First-principles data

Li3N (P63/mmc) by AMSET without the carriers' screening of phonons (r2SCAN's bands fitted to HSE06's, with spin-orbit coupling) → mobility of electrons at 600 K by AMSET 41 cm²/(V s), peak power factor with electrons at 600 K by AMSET 5.4 μW/(cm K²), Seebeck coefficient with 10¹⁹ electrons per cm³ at 600 K by AMSET -268 μV/K, peak figure of merit with electrons at 600 K for an assumed lattice 0.26, mobility of electrons at 600 K by AMSET along the second-best axis 35 cm²/(V s), rate at which polar phonons scatter electrons in the pure crystal at 600 K 120.4 per ps
CaPdIn (Pnma, orthorhombic) by r²SCAN → width of the hyperbolic range of photon energy 0.00 eV, chroma C* 2, lightness L* 79, redness a* 2, yellowness b* 0.0, least plasma energy over polarisations 3.70 eV
BiInTe (Pbam, orthorhombic), start: r²SCAN, carriers: electrons by G0W0@r2SCAN, with spin-orbit coupling where it matters, at 300 K → density-of-states mass of the electrons by G0W0 0.15 mₑ
ZnTi2VN2 (P6_3/mmc, hexagonal) by PBEsol → density 5.87 g/cm³, energy above competing phases 185 meV/atom, states at Fermi level 0.66 per eV per atom
Ca10InNb5O24 (P1, triclinic) by G0W0@r2SCAN → complexity factor of the electrons by G0W0 2.1, electron mass by G0W0, in the lightest direction 1.20 mₑ, assured complexity factor of the electrons by G0W0 2, assured density-of-states mass of the electrons by G0W0 3.18 mₑ
LiHgVO4 (P-421m), (001) surface by r2SCAN+rVV10 → surface energy 0.32 J/m²
TiTcB2 (Pnma, orthorhombic) by linear response in r2SCAN → electron-phonon coupling λ 0.48
Cr3Ta8O24 (Pmm2, orthorhombic) by r2SCAN+U → energy of formation -2.97 eV per atom
Mg2SiSe4 (Pnma, orthorhombic) by r²SCAN → energy of formation -1.08 eV per atom
stannite-type Cu2HgGeS4 by r²SCAN → lattice thermal conductivity along c at 300 K by the Boltzmann equation in r2SCAN 1.18 W/(m K)
Au4Pb3 (Cmcm, orthorhombic) by r²SCAN (remark: with spin-orbit coupling) → energy above competing phases 44 meV/atom
Ag2TeO3 (P21/c) by HSE06 → energy of formation -0.54 eV per atom
Sb8Se3 (R-3m, rhombohedral) by r2SCAN+rVV10 → energy of formation -0.11 eV per atom
CaCo2F6 (P-31m, trigonal) by r2SCAN+U → volume 13.1 Å³ per atom
Be2Sn2As3P (C2) by PBEsol, with HSE06's band energies → size of the Seebeck coefficient with 10¹⁸ holes per cm³, by that model 310 μV/K, holes' density-of-states mass on HSE06's bands 0.31 mₑ, weighted electron mobility, the mobility times the density-of-states mass to the power 3/2 190 cm²/(V s), weighted hole mobility, the mobility times the density-of-states mass to the power 3/2 150 cm²/(V s), ambipolar mobility 466 cm²/(V s)
BaAg2GeS4 (I-42m, tetragonal) by r2SCAN+rVV10 → strongest infrared line 395 cm⁻¹, strength of the strongest infrared line 648 km/mol per formula unit, strength per volume of all the infrared lines 11.06 km/mol per Å³, share of the strongest infrared line in the strength of all 32 %, highest vibration at Γ, without the longitudinal shift 395 cm⁻¹